{"formula": "amorphous GaZnO_x (Ga/Zn = 2/1)", "case": "O atom (bonded to 1 Ga and 2 Zn; 3.01 Å from the defect) at an O vacancy with one H 2.0 Å away (charge -1; as H on metal; the missing O was bonded to 2 Ga and 2 Zn; the metals nearest to the vacant site are Ga at 1.5 Å, Zn at 1.6 Å, Ga at 2.0 Å, Zn at 2.7 Å and Zn at 2.8 Å)", "xc": "DFT (r2SCAN)", "remark": "not checked against measurements; a learned potential made the glass; metals trap two of the electrons; without the cell's charged background, about 0.2 eV higher per unit of positive charge; with the core hole its sign may differ", "O 1s BE shift (initial state only) vs. mean O BE of the defect-free film [eV]": -0.14, "O 1s binding energy shift in the initial-state approximation, relative to the same atom without the defect [eV]": 0.19}
{"formula": "amorphous InGaO_x (In/Ga = 1/5)", "case": "O atom (bonded to 3 Ga; 3.73 Å from the defect) at an O vacancy holding one H (charge +1; as H on metal; the missing O was bonded to 1 In and 2 Ga; nearest metals Ga at 1.9 Å, Ga at 2.1 Å, In at 2.2 Å, Ga at 3.6 Å and Ga at 3.6 Å)", "xc": "DFT (r2SCAN)", "remark": "not checked against measurements; a learned potential made the glass; without the cell's charged background, about 0.2 eV higher per unit of positive charge; with the core hole its sign may differ", "O 1s BE shift (initial state only) vs. mean O BE of the defect-free film [eV]": 0.05, "O 1s binding energy shift in the initial-state approximation, relative to the same atom without the defect [eV]": -0.01}